Compound	Space group	Theory	Result
alpha-gadolinium pyrosilicate	-	HSE	electronic permittivity 3.25; refractive index 1.80; birefringence 0.036; reflectance below the gap 0.082; electronic polarisability 13.9 Å³ per formula unit
orthorhombic SrSc$_{2}$Se$_{4}$	Cmcm	r2SCAN and r2SCAN+rVV10	electronic permittivity 7.71; ionic permittivity 13.9; refractive index 2.78; birefringence 0.086; reflectance below the gap 0.221; electronic polarisability 28.3 Å³ per formula unit